{"formula": "BeZr2O2N2", "sg": "P2_12_12, orthorhombic", "xc": "DFT-HSE06", "theoretical E_gap [eV]": 3.96}
{"formula": "Sc3Zr2TiSi4", "sg": "P-4n2, tetragonal", "xc": "DFT-PBE", "volume [Å3/atom]": 18.4}
{"formula": "MoSI", "sg": "P2_1/m, monoclinic", "xc": "DFT-r2SCAN", "max. atomic moment [Bohr magnetons]": 0.85, "net magnetization [T]": 0.00, "energy by which FM order is favored over the best competing order [meV per magnetic atom]": -228}
{"formula": "Cs3CuF5", "sg": "C2/c, monoclinic", "xc": "DFT-r2SCAN", "calculated density [g cm⁻³]": 4.35, "energy relative to competing phases [meV per atom]": 122, "cohesive energy [eV/atom]": 3.64}
{"formula": "Na2AgSb", "sg": "F-43m, cubic", "xc": "DFT-r2SCAN", "magnetic moment [μB per atom]": 0.00}
{"formula": "Ti2MoSbTe6", "sg": "P-3m1, trigonal", "xc": "r2SCAN+D4", "calculated density [g cm⁻³]": 6.43, "energy relative to competing phases [meV per atom]": 42, "electronic DOS g(EF) [per eV per atom]": 0.32}
{"formula": "Ge2H2O3", "sg": "Fd-3m, cubic", "xc": "r2SCAN+D4", "calculated density [g cm⁻³]": 3.86, "energy relative to competing phases [meV per atom]": 152}
{"formula": "Lu2TcO5", "sg": "C2/m, monoclinic", "xc": "DFT-r2SCAN", "max. atomic moment [Bohr magnetons]": 1.22, "net magnetization [T]": 0.00, "energy by which FM order is favored over the best competing order [meV per magnetic atom]": -244.5}
{"formula": "Ba2ZrTiS6", "sg": "P6_3mc, hexagonal", "xc": "r2SCAN+rVV10", "volume [Å3/atom]": 24.1}
{"formula": "terbium oxide telluride", "sg": "I4/mmm, tetragonal", "xc": "r2SCAN+rVV10", "formation enthalpy [eV/atom]": -3.34}
{"formula": "PbCdIn2Te4", "sg": "P4/mmm, tetragonal", "xc": "r2SCAN+rVV10", "theoretical E_gap [eV]": 0.00}
{"formula": "P4S13", "sg": "P1", "xc": "PBE+D3", "magnetic moment [μB per atom]": 0.00}
{"formula": "PdAs", "sg": "P6_3/mmc, hexagonal", "xc": "r2SCAN+rVV10", "volume [Å3/atom]": 17.2}
{"formula": "TmPdSn", "sg": "Pnma, orthorhombic", "xc": "DFT-PBE", "remark": "4f moments left out", "magnetic moment [μB per atom]": 0.00}
{"formula": "Li2MnSi", "sg": "P4/nmm, tetragonal", "xc": "DFT-r2SCAN", "formation enthalpy [eV/atom]": -0.31}
{"formula": "TiMnSn4", "sg": "P6_222, hexagonal", "xc": "DFT-r2SCAN", "magnetic moment [μB per atom]": 0.50}
{"formula": "Mn7O6F2", "sg": "Cm, monoclinic", "xc": "r2SCAN+U", "volume [Å3/atom]": 11.8}
{"formula": "NaNdSe2", "sg": "P-3m1, trigonal", "xc": "DFT-HSE06", "remark": "4f levels left out", "theoretical Eg^dir [eV]": 3.05}
{"formula": "LiCaSb", "sg": "Pnma, orthorhombic", "xc": "DFT-r2SCAN", "calculated density [g cm⁻³]": 3.80, "energy relative to competing phases [meV per atom]": -94, "cohesive energy [eV/atom]": 3.18}
{"formula": "Pd3SeS3Cl2", "sg": "Cm, monoclinic", "xc": "r2SCAN+rVV10", "calculated density [g cm⁻³]": 5.08, "cohesive energy [eV/atom]": 3.55}
{"formula": "S3O4F6", "sg": "Cm, monoclinic", "xc": "r2SCAN+D4", "calculated density [g cm⁻³]": 2.47, "energy relative to competing phases [meV per atom]": 183}
{"formula": "Ba6V2O11", "sg": "Pm, monoclinic", "xc": "DFT-r2SCAN", "formation enthalpy [eV/atom]": -2.87}
{"formula": "Li2NiMnO4", "sg": "P2/m", "xc": "r2SCAN+U", "volume [Å3/atom]": 8.6}
{"formula": "LS2", "sg": "Ccc2, orthorhombic", "xc": "G0W0 from r2SCAN", "offset of the lowest direct bandgap above the fundamental bandgap in one-shot GW before excitonic corrections [eV]": 0.12}
{"formula": "double perovskite NaBa2IO6", "xc": "DFT-PBE", "calculated density [g cm⁻³]": 5.75, "energy relative to competing phases [meV per atom]": -57, "cohesive energy [eV/atom]": 4.27}
{"formula": "anhydrous potassium alum", "sg": "P-3m1, trigonal", "xc": "G0W0 from r2SCAN, before the exciton", "theoretical fundamental gap from G0W0 without electron–hole interaction [eV]": 9.74}
{"formula": "CaEr6Ir2Po2", "sg": "Imm2, orthorhombic", "case": "compare: mixture", "xc": "LDA against the same mixture relaxed again", "LDA decomposition energy (compound minus competing-phase mixture) [meV per atom]": 62}
{"formula": "cadmium pyroborate", "sg": "Pnn2, orthorhombic", "xc": "DFT-r2SCAN", "magnetic moment [μB per atom]": 0.00}
{"formula": "tetradymite (Bi2Te2S)", "xc": "r2SCAN+rVV10", "magnetic moment [μB per atom]": 0.00}
{"formula": "CoFe2O4", "sg": "Imma", "xc": "DFT-HSE06", "volume [Å3/atom]": 10.5}
{"formula": "ZrV2N2", "sg": "R-3m, rhombohedral", "xc": "DFT-PBE", "modulus of elasticity in shear [GPa]": 103, "Young's modulus [GPa]": 268}
{"formula": "Rb2CoO3", "sg": "Cmcm, orthorhombic", "xc": "r2SCAN+rVV10", "magnetic moment [μB per atom]": 0.00}